DFT results

MgZnCdO3 (space group Cm); DFT (r2SCAN) (remark: doubtful: it includes the strain energy of another functional's geometry); MgZn2O3–MgCd2O3 mixing energy (Cm endmembers as reference) -2.362 meV/atom